Computed values

We ran r2SCAN + harmonic transition-state theory on an unbroken Si-O bond near the HfO<sub>2</sub>/SiO<sub>2</sub>/Si<sub>0.75</sub>Ge<sub>0.25</sub>(001) interface (Si<sub>0.75</sub>Ge<sub>0.25</sub> strained to Si) (1.7 Å into the amorphous SiO2 from interface 1, the upper (001) face of Si0.75Ge0.25 against SiO2, total charge 0, reaction: among the atoms of Si-O + H2O, a step that breaks Hf-O and O-H and forms O-H and Si-O) (remark: one path at one site in one model; a more direct path may be much lower; an end point may not be fully relaxed; only H's modes are counted, with one too many at the saddle; no tunnelling; not checked against measurements) and found that its kinetic isotope effect on the forward rate, hydrogen over deuterium (at 125 °C) is 2.0, its kinetic isotope effect on the forward rate, hydrogen over deuterium (at 400 °C) is 1.5, its kinetic isotope effect on the reverse rate, hydrogen over deuterium (at 125 °C) is 1.5 and its kinetic isotope effect on the reverse rate, hydrogen over deuterium (at 400 °C) is 1.2.
When an S vacancy near the interface of amorphous SiO<sub>2</sub> on monolayer MoS<sub>2</sub> (1.5 Å into the monolayer MoS2 from interface 2, total charge +1, reaction: H in the S vacancy → the vacancy + H on a nearby anion) is calculated with r2SCAN+rVV10 + harmonic transition-state theory (remark: one path at one site in one model; may include a change elsewhere in the stack; only H's modes are counted; no tunnelling; not checked against measurements), the kinetic isotope effect on the forward rate, hydrogen over deuterium (at 125 °C) is 0.9, the kinetic isotope effect on the forward rate, hydrogen over deuterium (at 400 °C) is 1.1, the kinetic isotope effect on the reverse rate, hydrogen over deuterium (at 125 °C) is 2.5 and the kinetic isotope effect on the reverse rate, hydrogen over deuterium (at 400 °C) is 1.8.